{"compound": "Mg-Y-Pt compound MgYPt2", "space_group": "Fm-3m", "system": "(110) face, 7.0 Å thick layer", "method": "HSE06 hybrid DFT", "remark": "doubtful", "DOS within ~0.2 eV of EF [states/eV per atom]": 0.210}
{"compound": "TaRu3Si2 (tantalum ruthenium silicide)", "space_group": "P4/mmm", "system": "(110) face, 8.2 Å thick layer", "method": "r2SCAN+SOC", "DOS within ~0.2 eV of EF [states/eV per atom]": 0.495}
{"compound": "Zr-In-Al compound ZrIn2Al", "space_group": "I4/mmm", "system": "(100) face, 6.2 Å thick layer", "method": "r2SCAN meta-GGA", "DOS within ~0.2 eV of EF [states/eV per atom]": 0.631}
{"compound": "Ru-Rh-Pt compound Ru4RhPt3", "space_group": "P4mm", "system": "(110) face, 7.6 Å thick layer", "method": "DFT-LDA", "DOS within ~0.2 eV of EF [states/eV per atom]": 1.388}
{"compound": "BaFMnP", "space_group": "P4/nmm", "method": "DFT (PBEsol)", "DOS within ~0.2 eV of EF [states/eV per atom]": 0.600, "spin polarization P close to the Fermi level [%]": -73.58, "maximum local spin moment [Bohr magnetons]": 1.252}
{"compound": "VNi2Al", "space_group": "P4/mmm", "system": "(110) surface, 9.3 Å film", "method": "DFT-LDA", "DOS within ~0.2 eV of EF [states/eV per atom]": 0.839}
{"compound": "LaPdMnGe2 (lanthanum palladium manganese germanide)", "space_group": "I-4m2", "system": "(100) face, 4.2 Å thick layer", "method": "LDA+SOC", "DOS within ~0.2 eV of EF [states/eV per atom]": 0.936, "maximum local spin moment [Bohr magnetons]": 3.006, "maximum absolute site-resolved orbital moment m_orb [Bohr magnetons]": 0.023}
{"compound": "Co2AlGe2 (cobalt aluminum germanide)", "space_group": "P-3m1", "system": "(0001) face, 9.4 Å thick layer", "method": "DFT-LDA", "DOS within ~0.2 eV of EF [states/eV per atom]": 0.441}
{"compound": "Hf-Ga-Bi compound Hf6GaBi2", "space_group": "P-62m", "system": "(10-10) face, 6.6 Å thick layer", "method": "DFT-LDA", "DOS within ~0.2 eV of EF [states/eV per atom]": 1.117}
{"compound": "Mg-Y-Ir-Au compound Mg3Y3Ir2Au", "system": "(10-10)-oriented film, ca. 13 Å thick, in the ordered crystal's own setting, outermost Y sites occupied by Sc", "method": "HSE12s", "DOS within ~0.2 eV of EF [states/eV per atom]": 0.544}
{"compound": "Ca2AuGe2 (calcium gold germanide)", "space_group": "C2/m", "system": "(010) face, 6.6 Å thick layer", "method": "HSE06 hybrid DFT", "DOS within ~0.2 eV of EF [states/eV per atom]": 0.411}
{"compound": "Hf2TiVN4 (hafnium titanium vanadium nitride)", "space_group": "R-3m", "system": "(11-20) face, 6.2 Å thick layer", "method": "r2SCAN meta-GGA", "DOS within ~0.2 eV of EF [states/eV per atom]": 0.598}